Relaxed structures from a DFT study of interstitial O at the Lomer edge dislocation in Ge (Fd-3m)

They can include metastable forms and reference structures, such as a clean host or a free molecule. Learned potentials proposed many of the starting structures, and made any amorphous part.

The defect in the dipole's cell (Ge560O), relaxed in r2SCAN:
561
Lattice="19.962 -20.1924 -2.0262 19.9653 20.1924 1.9898 0 0 16.0607" pbc="T T T"
Ge 32.606 -6.344 -0.054
Ge 34.748 -5.015 -0.077
Ge 20.08 -17.995 -0.019
Ge 22.174 -16.565 -0.022
Ge 18.175 -16.544 -0.02
Ge 20.484 -12.268 -0.02
Ge 24.498 -12.263 -0.025
Ge 16.582 -12.21 -0.016
Ge 12.654 -12.087 -0.014
Ge 10.641 -10.762 -0.012
Ge 14.657 -10.763 -0.015
Ge 18.553 -10.791 -0.017
Ge 22.492 -10.818 -0.024
Ge 26.564 -10.843 -0.028
Ge 8.643 -6.771 -0.01
Ge 12.637 -6.77 -0.014
Ge 16.512 -6.607 -0.016
Ge 20.383 -6.49 -0.022
Ge 24.411 -6.452 -0.027
Ge 28.531 -6.314 -0.032
Ge 10.639 -5.472 -0.011
Ge 6.779 -5.262 -0.009
Ge 14.501 -5.263 -0.014
Ge 18.346 -5.055 -0.019
Ge 22.321 -5.031 -0.022
Ge 26.378 -4.956 -0.028
Ge 30.569 -4.782 -0.035
Ge 9.402 -1.308 -0.011
Ge 11.893 -1.31 -0.012
Ge 5.649 -0.815 -0.007
Ge 15.649 -0.818 -0.017
Ge 1.626 -0.729 -0.01
Ge 19.679 -0.743 -0.02
Ge 23.718 -0.689 -0.023
Ge 33.373 -0.59 -0.01
Ge 27.819 -0.548 -0.03
Ge 19.762 -19.361 2.025
Ge 18.354 -15.129 1.991
Ge 22.343 -15.138 1.989
Ge 20.391 -13.694 1.988
Ge 24.429 -13.726 1.984
Ge 16.514 -13.581 1.992
Ge 10.641 -9.426 1.996
Ge 14.656 -9.423 1.992
Ge 18.552 -9.397 1.99
Ge 22.49 -9.366 1.984
Ge 26.559 -9.341 1.981
Ge 30.592 -9.341 1.977
Ge 8.628 -8.101 1.998
Ge 12.652 -8.1 1.994
Ge 16.58 -7.977 1.992
Ge 20.479 -7.916 1.987
Ge 24.489 -7.917 1.982
Ge 28.568 -7.827 1.979
Ge 10.648 -4.171 1.996
Ge 6.88 -3.901 1.998
Ge 14.42 -3.902 1.994
Ge 34.578 -3.663 1.974
Ge 18.163 -3.637 1.988
Ge 22.136 -3.598 1.985
Ge 26.227 -3.496 1.981
Ge 30.484 -3.248 1.978
Ge 8.879 -2.596 1.996
Ge 12.419 -2.598 1.996
O 35.776 -2.328 1.967
Ge 5.211 -2.212 2.002
Ge 16.093 -2.215 1.991
Ge 20.037 -2.151 1.988
Ge 24.046 -2.108 1.985
Ge 28.177 -1.969 1.981
Ge 32.763 -2.002 1.975
Ge 37.504 -1.858 1.97
Ge 8.28 1.977 2
Ge 13.014 1.974 1.993
Ge 4.116 2.124 2.003
Ge 17.182 2.117 1.989
Ge 21.203 2.16 1.986
Ge 25.154 2.223 1.984
Ge 36.069 2.221 1.972
Ge 28.838 2.599 1.978
Ge 32.384 2.595 1.978
Ge 10.645 3.245 1.996
Ge 6.309 3.503 1.999
Ge 14.983 3.499 1.993
Ge 19.097 3.606 1.989
Ge 23.08 3.645 1.986
Ge 26.835 3.905 1.98
Ge 34.386 3.902 1.976
Ge 30.612 4.172 1.978
Ge 8.614 7.828 1.996
Ge 12.666 7.829 1.994
Ge 16.75 7.925 1.991
Ge 20.763 7.925 1.987
Ge 24.665 7.983 1.982
Ge 28.595 8.105 1.98
Ge 10.636 9.334 1.994
Ge 14.677 9.346 1.992
Ge 18.751 9.374 1.99
Ge 22.693 9.403 1.984
Ge 26.59 9.428 1.982
Ge 24.731 13.589 1.982
Ge 16.809 13.742 1.995
Ge 20.852 13.705 1.987
Ge 22.895 15.143 1.987
Ge 18.908 15.162 1.98
Ge 20.087 -17.982 4.028
Ge 22.179 -16.557 4.006
Ge 18.167 -16.548 3.997
Ge 20.484 -12.267 3.996
Ge 24.498 -12.262 3.992
Ge 16.581 -12.209 3.999
Ge 12.654 -12.087 4.001
Ge 10.641 -10.763 4.003
Ge 14.656 -10.763 4
Ge 18.553 -10.79 3.998
Ge 22.492 -10.817 3.992
Ge 26.565 -10.842 3.99
Ge 8.643 -6.771 4.006
Ge 12.637 -6.77 4.002
Ge 16.512 -6.607 4
Ge 20.383 -6.489 3.994
Ge 24.411 -6.451 3.991
Ge 28.532 -6.313 3.99
Ge 32.608 -6.342 4.005
Ge 10.64 -5.472 4.003
Ge 6.78 -5.262 4.005
Ge 14.501 -5.263 4.002
Ge 18.346 -5.054 3.996
Ge 22.322 -5.031 3.993
Ge 26.379 -4.955 3.99
Ge 34.751 -5.013 4.026
Ge 30.57 -4.781 3.991
Ge 9.402 -1.308 4.004
Ge 11.893 -1.31 4.003
Ge 5.649 -0.815 4.011
Ge 15.649 -0.818 3.998
Ge 1.627 -0.729 4.016
Ge 19.679 -0.743 3.996
Ge 23.718 -0.689 3.994
Ge 33.375 -0.589 3.958
Ge 37.622 -0.572 4.041
Ge 27.819 -0.548 3.993
Ge 7.873 0.561 4.008
Ge 13.422 0.559 4
Ge 3.778 0.705 4.012
Ge 17.524 0.699 3.997
Ge 21.563 0.752 3.994
Ge 25.594 0.826 3.993
Ge 35.628 0.803 3.963
Ge 29.369 1.308 3.983
Ge 31.865 1.302 3.985
Ge 10.644 4.779 4.004
Ge 6.437 4.964 4.008
Ge 14.853 4.962 4
Ge 18.917 5.04 3.996
Ge 22.897 5.062 3.993
Ge 26.747 5.267 3.987
Ge 34.469 5.266 3.982
Ge 30.61 5.475 3.985
Ge 8.592 6.312 4.005
Ge 12.693 6.311 4.003
Ge 16.825 6.458 3.999
Ge 20.858 6.497 3.995
Ge 24.735 6.612 3.989
Ge 28.611 6.773 3.987
Ge 32.605 6.775 3.983
Ge 14.672 10.849 4.001
Ge 18.749 10.827 3.998
Ge 22.691 10.799 3.991
Ge 26.589 10.769 3.989
Ge 24.665 12.217 3.99
Ge 16.742 12.271 3.999
Ge 20.76 12.277 3.994
Ge 12.649 12.356 4.002
Ge 19.168 16.572 3.996
Ge 23.108 16.565 3.993
Ge 21.241 18.055 3.993
Ge 19.691 -19.43 6.004
Ge 18.349 -15.128 6.004
Ge 22.345 -15.135 6.011
Ge 20.389 -13.695 6.002
Ge 24.431 -13.723 6.003
Ge 16.513 -13.578 6.008
Ge 10.641 -9.427 6.011
Ge 14.656 -9.423 6.008
Ge 18.552 -9.396 6.006
Ge 22.491 -9.365 6
Ge 26.561 -9.34 5.998
Ge 30.59 -9.345 6.001
Ge 8.629 -8.102 6.013
Ge 12.652 -8.101 6.009
Ge 16.58 -7.977 6.007
Ge 20.48 -7.916 6.003
Ge 24.49 -7.917 5.999
Ge 28.57 -7.827 5.999
Ge 10.643 -4.171 6.011
Ge 6.871 -3.901 6.013
Ge 14.418 -3.902 6.01
Ge 18.166 -3.637 6.004
Ge 22.146 -3.597 6.001
Ge 26.258 -3.491 5.997
Ge 34.947 -3.479 5.98
Ge 30.597 -3.239 5.993
Ge 8.872 -2.595 6.011
Ge 12.416 -2.598 6.011
Ge 5.196 -2.214 6.016
Ge 16.093 -2.215 6.006
Ge 20.041 -2.151 6.004
Ge 24.06 -2.108 6.001
Ge 37.169 -2.086 5.971
Ge 28.228 -1.968 5.997
Ge 32.967 -1.968 5.987
Ge 8.279 1.976 6.016
Ge 13.014 1.974 6.008
Ge 4.114 2.123 6.022
Ge 17.182 2.117 6.004
Ge 21.203 2.16 6.001
Ge 25.153 2.224 6
Ge 36.056 2.212 5.976
Ge 28.837 2.598 5.989
Ge 32.384 2.596 5.991
Ge 10.644 3.244 6.012
Ge 6.308 3.502 6.016
Ge 14.983 3.499 6.008
Ge 19.097 3.606 6.004
Ge 23.08 3.646 6.001
Ge 26.835 3.905 5.994
Ge 34.386 3.905 5.99
Ge 30.61 4.171 5.991
Ge 8.614 7.829 6.014
Ge 12.666 7.829 6.011
Ge 16.75 7.925 6.007
Ge 20.763 7.925 6.002
Ge 24.665 7.983 5.997
Ge 28.595 8.105 5.994
Ge 10.636 9.334 6.014
Ge 14.677 9.346 6.009
Ge 18.751 9.374 6.005
Ge 22.693 9.403 5.998
Ge 26.59 9.428 5.996
Ge 24.732 13.589 5.997
Ge 16.81 13.742 6.003
Ge 20.853 13.704 6.003
Ge 22.895 15.143 5.998
Ge 18.91 15.162 6.011
Ge 20.05 -18.025 8.011
Ge 22.156 -16.581 8.008
Ge 18.167 -16.545 8.011
Ge 20.482 -12.267 8.01
Ge 24.502 -12.257 8.006
Ge 16.58 -12.207 8.015
Ge 12.654 -12.089 8.017
Ge 10.641 -10.763 8.019
Ge 14.655 -10.762 8.015
Ge 18.553 -10.789 8.013
Ge 22.492 -10.817 8.007
Ge 26.568 -10.84 8.005
Ge 8.645 -6.771 8.021
Ge 12.638 -6.77 8.017
Ge 16.513 -6.607 8.015
Ge 20.387 -6.489 8.01
Ge 24.419 -6.449 8.005
Ge 28.551 -6.304 8.003
Ge 32.658 -6.3 7.997
Ge 10.64 -5.472 8.019
Ge 6.782 -5.262 8.021
Ge 14.502 -5.263 8.017
Ge 18.348 -5.054 8.012
Ge 22.327 -5.031 8.008
Ge 26.391 -4.953 8.004
Ge 34.822 -4.944 7.991
Ge 30.602 -4.772 8.001
Ge 9.398 -1.308 8.019
Ge 11.889 -1.309 8.018
Ge 5.638 -0.817 8.025
Ge 15.649 -0.818 8.013
Ge 1.607 -0.738 8.027
Ge 19.681 -0.743 8.011
Ge 23.721 -0.69 8.008
Ge 37.495 -0.684 7.992
Ge 27.825 -0.551 8.005
Ge 33.388 -0.553 7.995
Ge 7.866 0.559 8.023
Ge 13.421 0.558 8.015
Ge 3.763 0.701 8.026
Ge 17.524 0.699 8.012
Ge 21.564 0.752 8.009
Ge 25.597 0.826 8.007
Ge 35.616 0.827 7.992
Ge 29.362 1.313 8
Ge 31.854 1.314 8.001
Ge 10.644 4.779 8.02
Ge 6.436 4.964 8.024
Ge 14.853 4.962 8.016
Ge 18.917 5.04 8.011
Ge 22.897 5.063 8.008
Ge 26.747 5.267 8.002
Ge 34.47 5.267 7.998
Ge 30.608 5.474 7.999
Ge 8.591 6.312 8.022
Ge 12.694 6.311 8.019
Ge 16.825 6.458 8.015
Ge 20.858 6.498 8.01
Ge 24.735 6.612 8.004
Ge 28.611 6.773 8.002
Ge 32.604 6.774 7.998
Ge 18.752 10.828 8.012
Ge 22.694 10.797 8.007
Ge 26.59 10.768 8.004
Ge 14.677 10.852 8.016
Ge 24.666 12.216 8.004
Ge 12.645 12.348 8.034
Ge 16.748 12.278 8.014
Ge 20.764 12.276 8.01
Ge 19.107 16.603 8.013
Ge 23.087 16.558 8.008
Ge 21.213 18.048 8.007
Ge 19.691 -19.43 10.018
Ge 18.348 -15.128 10.019
Ge 22.343 -15.136 10.005
Ge 20.389 -13.695 10.016
Ge 24.43 -13.725 10.008
Ge 16.512 -13.578 10.022
Ge 10.642 -9.427 10.026
Ge 14.656 -9.423 10.023
Ge 18.553 -9.396 10.021
Ge 22.493 -9.365 10.014
Ge 26.566 -9.337 10.011
Ge 30.605 -9.329 10.008
Ge 8.629 -8.102 10.028
Ge 12.652 -8.1 10.025
Ge 16.581 -7.977 10.022
Ge 20.481 -7.916 10.018
Ge 24.494 -7.916 10.013
Ge 28.578 -7.822 10.01
Ge 10.642 -4.171 10.027
Ge 6.869 -3.901 10.028
Ge 14.417 -3.902 10.024
Ge 18.166 -3.637 10.019
Ge 22.148 -3.597 10.015
Ge 26.262 -3.491 10.011
Ge 34.951 -3.488 10.005
Ge 30.606 -3.235 10.008
Ge 8.871 -2.595 10.027
Ge 12.415 -2.598 10.026
Ge 5.192 -2.215 10.032
Ge 16.093 -2.215 10.021
Ge 20.042 -2.151 10.019
Ge 24.063 -2.108 10.016
Ge 37.151 -2.102 10.001
Ge 28.233 -1.967 10.012
Ge 32.977 -1.966 10.005
Ge 8.275 1.975 10.03
Ge 13.014 1.974 10.023
Ge 4.107 2.119 10.034
Ge 17.182 2.116 10.019
Ge 21.203 2.16 10.016
Ge 25.153 2.223 10.014
Ge 36.061 2.223 10.003
Ge 28.835 2.602 10.009
Ge 32.38 2.601 10.008
Ge 10.643 3.242 10.027
Ge 6.303 3.5 10.029
Ge 14.983 3.499 10.023
Ge 19.097 3.606 10.019
Ge 23.079 3.646 10.016
Ge 26.832 3.907 10.01
Ge 34.382 3.907 10.006
Ge 30.607 4.176 10.008
Ge 8.615 7.829 10.031
Ge 12.668 7.831 10.026
Ge 16.751 7.925 10.022
Ge 20.764 7.926 10.017
Ge 24.667 7.982 10.013
Ge 28.595 8.104 10.01
Ge 10.637 9.332 10.033
Ge 14.68 9.349 10.025
Ge 18.752 9.376 10.02
Ge 22.694 9.402 10.014
Ge 26.591 9.428 10.011
Ge 24.735 13.587 10.012
Ge 16.828 13.747 10.021
Ge 20.86 13.706 10.017
Ge 22.899 15.139 10.015
Ge 18.92 15.165 10.017
Ge 20.087 -17.983 11.994
Ge 22.178 -16.558 12.01
Ge 18.167 -16.549 12.025
Ge 20.484 -12.268 12.024
Ge 24.498 -12.263 12.018
Ge 16.581 -12.209 12.03
Ge 12.654 -12.087 12.032
Ge 10.641 -10.763 12.034
Ge 14.656 -10.763 12.03
Ge 18.553 -10.791 12.028
Ge 22.493 -10.817 12.021
Ge 26.564 -10.843 12.016
Ge 8.645 -6.771 12.036
Ge 12.638 -6.77 12.032
Ge 16.513 -6.607 12.03
Ge 20.387 -6.489 12.024
Ge 24.419 -6.449 12.02
Ge 28.551 -6.304 12.016
Ge 32.658 -6.3 12.016
Ge 10.64 -5.472 12.034
Ge 6.781 -5.262 12.036
Ge 14.502 -5.263 12.032
Ge 18.348 -5.055 12.027
Ge 22.327 -5.031 12.023
Ge 26.391 -4.954 12.019
Ge 34.822 -4.944 12.019
Ge 30.601 -4.773 12.015
Ge 9.398 -1.308 12.034
Ge 11.889 -1.309 12.034
Ge 5.638 -0.817 12.04
Ge 15.649 -0.818 12.028
Ge 1.607 -0.739 12.041
Ge 19.681 -0.743 12.026
Ge 23.72 -0.69 12.023
Ge 37.495 -0.684 12.01
Ge 27.825 -0.551 12.019
Ge 33.387 -0.553 12.014
Ge 7.866 0.559 12.037
Ge 13.421 0.558 12.03
Ge 3.763 0.701 12.041
Ge 17.524 0.699 12.027
Ge 21.564 0.752 12.023
Ge 25.597 0.826 12.021
Ge 35.615 0.827 12.012
Ge 29.362 1.314 12.017
Ge 31.854 1.314 12.016
Ge 10.644 4.779 12.034
Ge 6.434 4.962 12.036
Ge 14.854 4.961 12.03
Ge 18.918 5.04 12.026
Ge 22.897 5.063 12.023
Ge 26.747 5.267 12.019
Ge 34.469 5.267 12.015
Ge 30.608 5.474 12.018
Ge 8.589 6.307 12.035
Ge 12.694 6.311 12.033
Ge 16.825 6.458 12.029
Ge 20.858 6.498 12.025
Ge 24.735 6.611 12.02
Ge 28.611 6.774 12.019
Ge 32.604 6.774 12.015
Ge 18.754 10.829 12.028
Ge 22.694 10.798 12.022
Ge 26.591 10.768 12.019
Ge 14.682 10.855 12.031
Ge 24.667 12.216 12.02
Ge 16.751 12.279 12.029
Ge 20.765 12.278 12.024
Ge 12.67 12.375 12.033
Ge 19.101 16.598 12.027
Ge 23.083 16.557 12.023
Ge 21.206 18.044 12.024
Ge 19.761 -19.361 13.997
Ge 18.353 -15.129 14.032
Ge 22.343 -15.138 14.028
Ge 20.391 -13.694 14.031
Ge 24.429 -13.726 14.026
Ge 16.514 -13.581 14.038
Ge 10.641 -9.426 14.041
Ge 14.656 -9.423 14.038
Ge 18.553 -9.397 14.035
Ge 22.491 -9.366 14.029
Ge 26.56 -9.342 14.024
Ge 30.588 -9.347 14.013
Ge 8.628 -8.102 14.043
Ge 12.652 -8.101 14.04
Ge 16.58 -7.978 14.037
Ge 20.48 -7.917 14.032
Ge 24.49 -7.918 14.026
Ge 28.569 -7.828 14.02
Ge 10.643 -4.171 14.042
Ge 6.871 -3.901 14.043
Ge 14.418 -3.902 14.039
Ge 18.165 -3.637 14.034
Ge 22.146 -3.597 14.03
Ge 26.257 -3.491 14.026
Ge 34.947 -3.48 14.03
Ge 30.596 -3.239 14.023
Ge 8.872 -2.595 14.042
Ge 12.416 -2.598 14.041
Ge 5.196 -2.214 14.048
Ge 16.093 -2.215 14.036
Ge 20.041 -2.151 14.034
Ge 24.06 -2.108 14.03
Ge 37.169 -2.087 14.031
Ge 28.228 -1.968 14.026
Ge 32.967 -1.969 14.022
Ge 8.278 1.976 14.044
Ge 13.014 1.974 14.038
Ge 4.113 2.122 14.046
Ge 17.183 2.116 14.034
Ge 21.203 2.16 14.031
Ge 25.153 2.224 14.028
Ge 36.055 2.212 14.03
Ge 28.837 2.598 14.028
Ge 32.384 2.596 14.025
Ge 10.644 3.243 14.041
Ge 6.307 3.501 14.044
Ge 14.984 3.499 14.038
Ge 19.097 3.606 14.034
Ge 23.079 3.646 14.031
Ge 26.835 3.905 14.027
Ge 34.385 3.905 14.023
Ge 30.61 4.172 14.026
Ge 8.613 7.827 14.039
Ge 12.668 7.83 14.039
Ge 16.751 7.925 14.037
Ge 20.764 7.925 14.032
Ge 24.666 7.983 14.028
Ge 28.595 8.105 14.026
Ge 10.636 9.331 14.035
Ge 14.68 9.348 14.038
Ge 18.752 9.376 14.035
Ge 22.694 9.403 14.029
Ge 26.591 9.428 14.028
Ge 24.735 13.587 14.027
Ge 16.828 13.747 14.038
Ge 20.86 13.706 14.033
Ge 22.899 15.14 14.031
Ge 18.92 15.165 14.035
Ge 37.621 -0.572 15.961
Ge 13.422 0.559 16.046
Ge 17.524 0.699 16.042
Ge 21.563 0.752 16.038
Ge 25.594 0.827 16.035
Ge 35.627 0.802 16.041
Ge 29.369 1.308 16.035
Ge 31.865 1.302 16.031
Ge 10.644 4.779 16.048
Ge 14.853 4.961 16.045
Ge 18.917 5.04 16.041
Ge 22.897 5.062 16.038
Ge 26.747 5.267 16.034
Ge 34.469 5.266 16.031
Ge 30.61 5.475 16.032
Ge 8.591 6.311 16.049
Ge 12.694 6.311 16.047
Ge 16.825 6.458 16.044
Ge 20.858 6.497 16.04
Ge 24.735 6.612 16.035
Ge 28.611 6.773 16.034
Ge 32.605 6.775 16.03
Ge 18.751 10.828 16.044
Ge 22.693 10.798 16.037
Ge 26.59 10.769 16.035
Ge 14.676 10.852 16.046
Ge 24.665 12.217 16.036
Ge 12.643 12.346 16.03
Ge 16.748 12.278 16.044
Ge 20.764 12.277 16.039
Ge 19.107 16.603 16.04
Ge 23.087 16.558 16.039
Ge 21.213 18.048 16.04
Ge 7.873 0.561 16.052
Ge 3.778 0.705 16.056
Ge 6.436 4.964 16.051
